| Crystal | Symmetry | Case | Method | Remark | Surface energy γ [J/m²] |
|---|---|---|---|---|---|
| LaIr₄B₄ | #86 | (001) surface, 4.0 Å thick | DFT-PBEsol | - | 2.22 |
| Mg₂LaPt | #63 | (010) surface, 10.3 Å thick | DFT-r2SCAN | - | 0.91 |
| WTi₂O₆ | #162 | (10-10) surface, 8.6 Å thick | DFT-r2SCAN | - | 1.48 |
| Cs₂SnHg₂Te₄ | #12 | (010) surface, 7.0 Å thick | WC | doubtful: it includes the strain energy of another functional's geometry | 0.26 |
| ZrTaC₂ | #12 | (010) surface, 6.4 Å thick | BLYP | doubtful: it includes the strain energy of another functional's geometry | 2.81 |
| ScZrZn₂ | #123 | (110) surface, 6.9 Å thick | HSEsol+SOC | doubtful: it includes the strain energy of another functional's geometry | 1.74 |
| LiCaAs | #62 | (001) surface, 11.8 Å thick | PET-OMAD-S (machine-learned potential) | - | 0.81 |
| IrCo₇Ni₂ | #12 | (100) surface, 6.2 Å thick | DFT (LDA) | doubtful: it includes the strain energy of another functional's geometry | 3.57 |
| BaPd2Au4 | I4/mmm | (101) surface, 12.9 Å film | BEEF-vdW | doubtful: it includes the strain energy of another functional's geometry | 0.88 |
| Sc₅Co₂In₄ | #55 | (100) surface, 11.2 Å thick | DFT-PBEsol | - | 1.36 |
| Sr2PtIn6 | P-3m1 | (10-10) surface, 11.2 Å film | rev-vdW-DF2 | doubtful: it includes the strain energy of another functional's geometry | 0.59 |
| Sc₂Te₃ | #167 | (0001) surface, 6.6 Å thick | DFT (LDA) | doubtful: it includes the strain energy of another functional's geometry | 0.81 |
| ordered ZrIn₀.₅Al₀.₅ | #119 | (100) surface, 8.3 Å thick | r2SCAN+D3(BJ)-ATM | - | 1.85 |
| Zr₃Ni | #63 | (110) surface, 12.3 Å thick | DFT (LDA) | doubtful: it includes the strain energy of another functional's geometry | 2.16 |
| IrCoCuAl | #216 | (110) surface, 8.2 Å thick | DFT-PBEsol | - | 2.16 |
| SrLaZn2Si2 | P-3m1 | (11-20) surface, 10.5 Å film | HISS | doubtful: it includes the strain energy of another functional's geometry | 1.26 |